r2SCAN gives YScGe2 in Amm2 a bulk modulus K of 90 GPa.